Computed values

With RPBE on r²SCAN geometries, we obtain for one impact of a neutral 6.8 eV Xe atom on pristine platinum (111) surface (configuration of maximum force on the projectile, approach at 45° from perpendicular, extrapolated incoming path passing two first-layer Pt atoms at 1.37 and 0.74 Å, target temperature 0 K) (remark: not checked against measurements; one trajectory, not a mean) a potential energy with respect to the substrate at rest and the projectile at infinite separation of 3.40 eV.
With r²SCAN+rVV10 on r²SCAN geometries, we obtain for one impact of a neutral 15 eV He atom on bare W(100) (incident along the normal, on a line that passes 0.53 Å from W at the top and 1.73 Å from W 1.5 Å below the top, slab at 0 K, at the moment of the greatest force on the projectile) (remark: not checked against measurements; one trajectory, not a mean) a potential energy with respect to the substrate at rest and the projectile at infinite separation of 12.06 eV.
With r²SCAN+rVV10 on r²SCAN geometries, we obtain for one impact of a neutral 25 eV He atom on bare silicon (100) with p(2×2) dimer buckling (incident along the normal, on a line that passes 1.79 Å from Si at the top and 0.84 Å from Si 1.4 Å below the top, slab at 0 K, at the moment of the greatest force on the projectile) (remark: not checked against measurements; one trajectory, not a mean) a potential energy with respect to the substrate at rest and the projectile at infinite separation of 16.88 eV.